Simulation summary

Compound, Symmetry, Theory, Computed lowest direct bandgap [eV]
orthorhombic Al3 As1 Bi1 P1, Imm2, PBE, 0.704
otavite (CdCO3), R-3c, PBE0@PBE, 6.051